DFT results

Calculations on rhombohedral Na₂MnGeF₆ (#146) with r²SCAN+U yield a Curie–Weiss temperature of -0.21 K. Calculations on rhombohedral BaPb₃ (#166) with r2SCAN meta-GGA yield a real part of the dielectric constant at a wavelength of 633 nm of -8.5 and an imaginary part of the dielectric function at 633 nm of 19. Calculations on monoclinic La₂Pd₂Ag₃ (#12) with r2SCAN meta-GGA yield an avg. Bader vol. (La) of 22.3 Å^3, an avg. Bader vol. (Pd) of 22.8 Å^3 and an avg. Bader vol. (Ag) of 21.5 Å^3. With r²SCAN+rVV10, we obtain for monoclinic RbNa₂Np₃S₈ (#8) a saturation magnetization of 0.23 T. With r²SCAN+rVV10, we obtain for C10H8O4N6 (P-1) an energy separation between the two highest valence bands of 1.14 eV. With r2SCAN meta-GGA, we obtain for tetragonal Rh₁₈Zn₁₁B₈ (#127) a real part of the dielectric constant at a wavelength of 633 nm of -0.22 and an imaginary part of the dielectric function at 633 nm of 17. Calculations on monoclinic Sc₅TiAs₆ (#12) with r2SCAN meta-GGA yield an interband imaginary permittivity ε″ at 3 eV of 13 and an interband imaginary permittivity ε″ at 5 eV of 9.1. Calculations on Ba2HfP2N6 (R-3m) with r²SCAN shifted to the HSE06 gap yield a calculated absorption onset energy minus bandgap of 1.53 eV, an optical absorption edge at 10 μm⁻¹ (direct transitions only) of 4.62 eV, a direct absorption coefficient at 589 nm of 0.00 per μm and an ideal PCE at 0.5 μm absorber thickness (direct transitions only) of 0.5 %.